Simulation summary

Calculations on Co1 La2 Mg1 O6 in R-3 with DFT-PBEsol yield an average DOS within approximately ±0.4 eV of the Fermi level of 0.391 states/eV per atom, a spin polarization near the Fermi level of -84.19 % and a maximum local spin moment of 0.737 μ_B. With DFT-PBEsol, we obtain for a neutral V_Fe center in pyrite-type FeF2 (24-atom cell, F-rich) a formation enthalpy of -6.71 eV. Calculations on a neutral N interstitial in AlB3N4 in P-43m (32-atom cell) with N12 yield a calculated max. energy gap near E_F of 1.693 eV and a calculated gap between the highest occupied and lowest unoccupied levels of 0.181 eV. Calculations on a Mo_Ta center in Cu2 Pt9 Ta1 in P4/mmm (1 in 4) with DFT-HSE06 yield a ΔE_sub of 2.40 eV. With rev-vdW-DF2, we obtain for ordered Bi3Te1.5S2.5 in Cm a calculated electronic band gap of 0.00 eV. With DFT-PBEsol, we obtain for Al2 Ca4 Cu3 Zn3 in Pm an average DOS within approximately ±0.4 eV of the Fermi level of 0.469 states/eV per atom, a Voigt–Reuss–Hill shear modulus of 35.94 GPa, a Young's modulus (Voigt–Reuss–Hill average) of 90.61 GPa, a highest zone-center phonon frequency of the computed cell of 266.1 1/cm, a ν (Hill average) of 0.261 and a longitudinal acoustic velocity (polycrystalline average) of 4.962 km s⁻¹. With DFT (LDA), we obtain for an atomically thin sheet of H1 I1 Sr1 in P4/nmm (2 layers) a CBM depth below vacuum of 2.94 eV. Calculations on a Ta_Zr center in Mo1 S2 Te2 Zr1 in Cm (25% Ta) with r²SCAN+D3(BJ) yield an average DOS within approximately ±0.4 eV of the Fermi level of 0.573 states/eV per atom. With MACE-MPA-0 (machine-learned potential), we obtain for B4 Ca1 in Pnma a volume of 9.8 Å3/atom. Calculations on the (11-20) surface of Sr2PdAl in R3m (13.1 Å film) with DFT-PBEsol yield a vacuum work function of 2.95 eV. With r²SCAN+D4, we obtain for Hg3Zn12S3As2Se10 in Cm (close pair) a calculated max. energy gap near E_F of 0.469 eV and a calculated gap between the highest occupied and lowest unoccupied levels of 0.000 eV. Calculations on LN-type ZnTiO3 with optB88-vdW yield a calculated max. energy gap near E_F of 2.892 eV and a calculated gap between the highest occupied and lowest unoccupied levels of 2.892 eV. In experiments on ZnTiO3 (R-3), the band gap is 3.06 eV.